At the r²SCAN+rVV10 level, Sb at the Cr position in CrF2 (chromium fluoride) [P2_1/c] ((100)-oriented, in-plane biaxial strain of -1.2%, 1 of 12 sites doped) shows a cell spin magnetic moment of 45 μB and a largest local spin magnetic moment μ_spin of 3.095 μB. According to r²SCAN+rVV10, a neutral Sn monovacancy in ordered Sn0.5Ge0.5O2 [Cmmm] (supercell of 24 atoms) has a cell spin magnetic moment of 4 μB and a largest local spin magnetic moment μ_spin of 0.663 μB. According to PBE0, In at the Sn position in SnMoS4 (tin molybdenum sulfide) [P-6m2] (with 25% indium) (remark: doubtful) has a cell spin magnetic moment of 0.000 μB and a largest local spin magnetic moment μ_spin of 0.000 μB. At the optB86b-vdW level, Ge substituting for Ga (site 1 of 4) in Ga4Se3S [P3m1] (1 in 16) (remark: doubtful: the moment doesn't fit the electron count, so bands are partly filled on this k-mesh) shows a cell spin magnetic moment of 0.637 μB and a largest local spin magnetic moment μ_spin of 0.096 μB. According to PBE, a neutral Si monovacancy (site 3 of 3) in SnSi5C6 [R3] (supercell of 24 atoms) (remark: doubtful: the moment doesn't fit the electron count, so bands are partly filled on this k-mesh) has a cell spin magnetic moment of 0.875 μB and a largest local spin magnetic moment μ_spin of 0.186 μB. According to WC, Sb at the S position (next to 3 Hg and 1 Zn) in ordered Cd0.25Hg0.25Zn0.5S [R3m] (1/16 substitution) (remark: doubtful: the moment doesn't fit the electron count, so bands are partly filled on this k-mesh) has a cell spin magnetic moment of 0.557 μB and a largest local spin magnetic moment μ_spin of 0.103 μB. At the HSE06 level, I at the Se position in antifluorite Li2Se (1/16 substitution) (remark: doubtful) shows a cell spin magnetic moment of 0.000 μB and a largest local spin magnetic moment μ_spin of 0.000 μB. According to PBE+D3(BJ), a neutral Cl monovacancy (site 3 of 4) in ordered Hf0.5Ti0.5Cl4 [P2] (supercell of 30 atoms) has a cell spin magnetic moment of 1 μB and a largest local spin magnetic moment μ_spin of 0.693 μB. At the vdW-DF-cx level, Cu at the Zn position (site 4 of 5) in MgZn5O6 (magnesium zinc oxide) [P3m1] (1/15 substitution) shows a cell spin magnetic moment of 1 μB and a largest local spin magnetic moment μ_spin of 0.549 μB. At the r²SCAN level, a neutral Al monovacancy (4-fold site) in theta-Al2O3 (supercell of 30 atoms) shows a cell spin magnetic moment of 3 μB and a largest local spin magnetic moment μ_spin of 0.714 μB. According to PBEsol, a neutral Cd monovacancy in a sheet of Cd2HgCl6 (cadmium mercury chloride) (supercell of 27 atoms) has a cell spin magnetic moment of 2 μB and a largest local spin magnetic moment μ_spin of 0.148 μB. At the PBEsol level, neutral antisite Pb on the Se sublattice in ordered PbSe0.5Te0.5 [P-1] (supercell of 32 atoms) shows a cell spin magnetic moment of 0.087 μB and a largest local spin magnetic moment μ_spin of 0.012 μB. According to r²SCAN, a neutral N vacancy (next to 3 Ge) in Ge5SiN8 [I-4] (28-atom cell) has a cell spin magnetic moment of 1 μB and a largest local spin magnetic moment μ_spin of 0.098 μB. At the HSE06 level, Al at the Sn position in ordered MgSn0.5Si0.5N2 [I-4] (1/4 substitution) (remark: doubtful) shows a cell spin magnetic moment of 0.499 μB and a largest local spin magnetic moment μ_spin of 0.036 μB. According to rev-vdW-DF2, Sb substituting for Mo (site 2 of 4) in Mo4S3Se3Te2 [P3m1] (8.33% Sb) (remark: doubtful) has a cell spin magnetic moment of 0.114 μB and a largest local spin magnetic moment μ_spin of 0.040 μB. According to PBE, a neutral Ga-on-As antisite (site 3 of 6) in InGa2As3 [P3m1] (36-atom cell) (remark: doubtful: the moment doesn't fit the electron count, so bands are partly filled on this k-mesh) has a cell spin magnetic moment of 1.656 μB and a largest local spin magnetic moment μ_spin of 0.138 μB. At the r²SCAN level, Se at the Br position (3-fold site) in Y2CdP2Br2 [R3m] (with 12.5% selenium) (remark: doubtful) shows a cell spin magnetic moment of 0.996 μB. According to r²SCAN, a neutral O vacancy (site 5 of 5) in K2TaNbO6 [Pm] (30-atom cell) (remark: doubtful) has a cell spin magnetic moment of 0.166 μB and a largest local spin magnetic moment μ_spin of 0.035 μB. At the PBE level, S at the N position (site 5 of 6) in InGaAl4N6 (indium gallium aluminum nitride) [Cm] (with 8.33% sulfur) (remark: doubtful) shows a cell spin magnetic moment of 0.457 μB and a largest local spin magnetic moment μ_spin of 0.054 μB. At the PBE level, Pb at the In position (site 1 of 2) in ordered In0.5Ga0.25Al0.25N [I-4] (1/8 substitution) (remark: doubtful) shows a cell spin magnetic moment of 0.110 μB and a largest local spin magnetic moment μ_spin of 0.016 μB. At the PBEsol level, a neutral Sb monovacancy in CoSbS [P2_13] (supercell of 24 atoms) (remark: doubtful: the moment doesn't fit the electron count, so bands are partly filled on this k-mesh) shows a cell spin magnetic moment of 0.804 μB and a largest local spin magnetic moment μ_spin of 0.193 μB. At the LDA level, a neutral Mg vacancy (site 3 of 3) in Mg5ZnO6 [C2/m] (24-atom cell) shows a cell spin magnetic moment of 2 μB and a largest local spin magnetic moment μ_spin of 0.297 μB. According to PBE0, N substituting for Ge in hexagonal-diamond Ge [P63/mmc] (under -2% of biaxial strain in the (0001) plane, 25% N) (remark: doubtful) has a cell spin magnetic moment of 0.038 μB and a largest local spin magnetic moment μ_spin of 0.015 μB. At the PBEsol level, Cu at the Cd position in orthorhombic CdSnO3 (1/8 substitution) shows a cell spin magnetic moment of 1 μB and a largest local spin magnetic moment μ_spin of 0.574 μB. According to LDA, a neutral H monovacancy (2-fold site) in BaTiTe2H2 [Pmm2] (biaxially strained by +0.75% in the (100) plane (ordered-cell indices), supercell of 24 atoms) has a cell spin magnetic moment of 0.997 μB and a largest local spin magnetic moment μ_spin of 0.354 μB. According to PBEsol, P at the O position in HCdOCl [P6_3mc] (1/8 substitution) has a cell spin magnetic moment of 1 μB and a largest local spin magnetic moment μ_spin of 0.064 μB. At the r²SCAN level, a neutral F monovacancy in LiF (lithium fluoride) (supercell of 32 atoms) shows a cell spin magnetic moment of 1 μB and a largest local spin magnetic moment μ_spin of 0.017 μB. According to TASK, Sb at the Te position (site 4 of 7) in ordered W0.25Mo0.75Se0.25Te1.75 [P3m1] (with 14.3% antimony) (remark: doubtful: the moment doesn't fit the electron count, so bands are partly filled on this k-mesh) has a cell spin magnetic moment of 0.577 μB and a largest local spin magnetic moment μ_spin of 0.412 μB. At the PBEsol level, C substituting for N in GaN [Cmc21] (under +1.5% of biaxial strain in the (11-20) plane, 1 in 16) (remark: doubtful) shows a cell spin magnetic moment of 0.082 μB and a largest local spin magnetic moment μ_spin of 0.009 μB. According to rev-vdW-DF2, a neutral N vacancy (site 1 of 2) in BN [P-6m2] (36-atom cell) has a cell spin magnetic moment of 0.998 μB and a largest local spin magnetic moment μ_spin of 0.093 μB. At the LDA level, vanadium at the W position (site 1 of 3) in ordered W0.75Mo0.25O3 [P4] (1/6 substitution) (remark: doubtful: the moment doesn't fit the electron count, so bands are partly filled on this k-mesh) shows a cell spin magnetic moment of 0.564 μB and a largest local spin magnetic moment μ_spin of 0.075 μB. At the rVV10 level, a neutral W monovacancy (next to 6 S) in ordered W0.5Mo0.5S1.25Se0.75 [P3m1] (supercell of 48 atoms) (remark: doubtful) shows a cell spin magnetic moment of 0.263 μB and a largest local spin magnetic moment μ_spin of 0.030 μB.